- HfTiCO (space group No. 160): rSCAN density of states within about 0.4 eV of the Fermi level 0.356 states/eV per atom
- CoNiGeSi3 (space group No. 160): LDA density of states within about 0.2 eV of the Fermi level 0.203 states/eV per atom
- ordered InP0.8Sb0.2 (space group No. 160): PET-OMat-S+D3(BJ) (machine-learned potential) (remark: doubtful: the cell is unstable against strain in DFT) elastic constant C44 21.34 GPa, Poisson's ratio (Hill average) 0.308, Vickers hardness (empirical estimate) 3.767 GPa, longitudinal speed of sound in a polycrystal 4.241 km/s, transverse speed of sound in a polycrystal 2.235 km/s, elastic Debye temperature 247.2 K
- α-CdSO4 (space group No. 31), (100) face, 9.8 Å thick: PBE+D3 electron affinity 4.63 eV
- CdSnPSb (space group No. 160), (11-20) face, 4.4 Å thick: PBE ionization energy 5.08 eV
- Sb2Ge2Se5 (space group No. 164): LDA energy of formation -0.23 eV/atom
- NbW3S8 (space group No. 187), substitutional Sb on the S site (site 3 of 4), site fraction 1/24: PBE+D3(BJ) substitution energy 2.82 eV
- ordered Hf0.25Ti0.75N (space group No. 65), +1% in-plane biaxial strain, (001)-oriented (pseudocubic {110}): PBEsol lattice constant a 6.115 Å, lattice constant b 8.665 Å, lattice constant c 3.020 Å
- WMoSe2Te2 (space group No. 187), neutral interstitial W, 24-atom supercell, elemental reference states: PET-OMat-S (machine-learned potential) (remark: doubtful: it includes the strain energy of another functional's geometry) defect formation energy 4.34 eV
- W2Mo (space group No. 12), (110) face, 9.0 Å thick: PBE work function 3.96 eV
- InAlO3 (space group No. 9), (010) face, 9.1 Å thick: RPBE (remark: doubtful: the cells may differ in a second way, such as a distortion that only some of them made, so their differences needn't come from the stated change) ionization energy 6.45 eV
- InGaAl2P4 (space group P3m1), (11-20) surface, 9.8 Å film: SCAN (remark: doubtful: it includes the strain energy of another functional's geometry) surface energy 0.79 J/m2
- Cu3Sn (space group No. 194), substitutional Bi on the Sn site, site fraction 1/6: r2SCAN density of states within about 0.4 eV of the Fermi level 0.255 states/eV per atom
- Sb3GaSe4Te2 (space group No. 8): r2SCAN+D3(BJ) calculated smallest direct gap 0.577 eV
- PbGeO2 (space group No. 7), two-dimensional (2D) nanosheet, thickness 1 layer: LDA ionization energy 4.92 eV
- trigonal Te (space group No. 154), (0001) face, 4.0 Å thick: r2SCAN work function 4.18 eV; vs observed: Te (A8, P3121): work function 4.76 eV (photoelectric)
- Ta2PdSe6 (space group No. 12), two-dimensional (2D) nanosheet, 2-layer slab: r2SCAN+D3(BJ) work function 5.16 eV
- defect chalcopyrite ZnIn2Se4: PBE bulk modulus 29 GPa
- CdHgZn3S5 (space group No. 160): Stillinger-Weber (force field) elastic constant C44 25.46 GPa, Poisson's ratio (Hill average) 0.333, longitudinal speed of sound in a polycrystal 4.971 km/s, transverse speed of sound in a polycrystal 2.490 km/s, elastic Debye temperature 298.0 K
- MnReSb8 (space group No. 1): r2SCAN net moment 0.24 μB/atom
- LaB6 (space group No. 221), (111) face, 4.8 Å thick: PW91 ionization energy 4.11 eV
- NaCl-type SnAs: PBE (remark: doubtful) density of states within about 0.2 eV of the Fermi level 0.332 states/eV per atom
- ordered SnS1.5Se0.5 (space group No. 8), two-dimensional (2D) nanosheet, 2-layer slab: rev-vdW-DF2 mean electron mass 0.37 m_e
- ordered NiGe0.5Si0.5 (space group No. 11): PBE volume 13.0 Å³/atom
- Pt3Au2Cu (space group No. 12), (100) face, 4.3 Å thick: BLYP work function 5.07 eV
- TiGeSi2N4O2 (space group No. 1): SevenNet-l3i5 (machine-learned potential) shear modulus (Hill average) 57.62 GPa, Young's modulus (Hill average) 146.8 GPa, highest zone-centre vibration of the computed cell 1005 cm⁻¹, Poisson's ratio (Hill average) 0.274, longitudinal speed of sound in a polycrystal 7.524 km/s, transverse speed of sound in a polycrystal 4.199 km/s
- MnCoFeNi5 (space group No. 123): PBEsol energy of formation 0.01 eV/atom
- AuInSn (space group R-3m): SevenNet-l3i5 (machine-learned potential) bulk modulus 56 GPa
- CoNiB (space group No. 69), (110) face, 5.4 Å thick: PBE density of states within about 0.2 eV of the Fermi level 1.041 states/eV per atom, spin polarisation near the Fermi level -43.53 %, largest spin moment on one atom 1.182 μB
- delafossite CuInO2, (10-10) face, 5.7 Å thick: PBE surface energy 1.25 J/m2
- rhombohedral Bi (space group R-3m), (11-20) surface, 11.5 Å film: PBE mean distance to the nearest neighbour 3.003 Å, distance between the film's outermost nuclei 8.802 Å, shortest distance between two atoms 2.913 Å
- Lu6TaNbO14 (space group No. 12): RPBE (remark: doubtful) mean electron mass 2.27 m_e